Simulation summary

With r2SCAN+rVV10, we obtain for a-As$_{7}$Ge$_{12}$S$_{81}$ (remark: a learned potential made the glass) a harmonic vibrational heat capacity per unit mass at 100 K of 0.322 J/(g K), a harmonic vibrational heat capacity per unit mass at 150 K of 0.419 J/(g K), a harmonic vibrational heat capacity per unit mass at 200 K of 0.482 J/(g K), a harmonic vibrational heat capacity per unit mass at 250 K of 0.523 J/(g K), a harmonic vibrational heat capacity per unit mass at 300 K of 0.549 J/(g K) and a harmonic vibrational heat capacity per unit mass at 400 K of 0.579 J/(g K).
With r2SCAN+rVV10, we obtain for a-Ge$_{15}$S$_{85}$ (remark: a learned potential made the glass) a harmonic vibrational heat capacity per unit mass at 100 K of 0.331 J/(g K), a harmonic vibrational heat capacity per unit mass at 150 K of 0.432 J/(g K), a harmonic vibrational heat capacity per unit mass at 200 K of 0.500 J/(g K), a harmonic vibrational heat capacity per unit mass at 250 K of 0.543 J/(g K), a harmonic vibrational heat capacity per unit mass at 300 K of 0.571 J/(g K) and a harmonic vibrational heat capacity per unit mass at 400 K of 0.604 J/(g K).